HSE06 gives TlAlI4 [P21/c] a length of lattice vector a of 8.331 Å, a lattice parameter b of 8.306 Å and a unit cell dimension c of 16.47 Å.